Computed values

Q: What does DFT-r2SCAN give for CsAuTe2Se (space group C2/c)?
A: The computed widest gap near the Fermi level is 0.931 eV and the computed gap between filled and empty levels is 0.931 eV.

Task: estimate the DFT-PBEsol result for the (11-20) Sn2Ge3SeTe4 surface (space group R3m) (slab thickness = 8.5 Å).
Answer: electron affinity 4.10 eV

Task: estimate the MACE-MPA-0 (machine-learned potential) result for Ta7Cr6 (space group R-3m).
Answer: bulk modulus 216 GPa

Task: estimate the DFT-HSE06 result for the (001) Ti2MoGe2Si4 surface (space group C222) (slab thickness = 13.1 Å).
Answer: work function 3.73 eV

Task: estimate the DFT (LDA) result for the (110) BaSn2Te3 surface (space group Pmc21) (slab thickness = 4.1 Å).
Answer: ionization energy 4.70 eV

Q: What does r2SCAN+SOC give for Ti2GeN (space group R-3m)?
A: The volume is 13.0 Å³ per atom.

Task: estimate the DFT-r2SCAN result for As_{Ge} (site 7 of 9) in Sn5Ge9 (space group Imm2) (substitution level 1/18).
Answer: density of states within about 0.4 eV of the Fermi level 0.161 states/eV per atom

Task: estimate the DFT-HSE06 result for kotoite-type Mn3B2O6 (remark: not the ground state).
Answer: computed widest gap near the Fermi level 3.374 eV, computed gap between filled and empty levels 3.374 eV and largest spin moment on one atom 4.455 μB

Q: What does SOGGA give for Y_{i} (q = 0) in Y2Cu2Ga (space group C2/m) (35-atom supercell, elemental reference states) (remark: doubtful: it includes the strain energy of another functional's geometry)?
A: The formation energy is 2.35 eV.

Q: What does DFT-HSE06 give for CsMoTeO6 (space group P312) (remark: doubtful: the cells may differ in a second way, such as a distortion that only some of them made, so their differences needn't come from the stated change)?
A: The computed band gap is 0.00 eV.

Q: What does GW (G0W0 from r2SCAN) give for Rb2In2SeS3 (space group Pm)?
A: The computed band gap is 2.68 eV.

Task: estimate the HSE03 result for manganese distannide (space group I4/mcm) (remark: doubtful).
Answer: net spin moment of the cell 26.42 μB